Ba2H3NO6 in P-62m, on the lattice of Sr2H3NO6 | TASK (remark: doubtful: the differences between the cells may be largely numerical noise or rounding) | hole mass (harmonic mean over directions): 1.198 m_e
TaYO4 in Cmmm | LAK | hole mass (harmonic mean over directions): 2.326 m_e